Computed values

## CF₄ on Mo(110)
rev-vdW-DF2 results
length of the longest F-C bond within the adsorbed species: 1.34 Å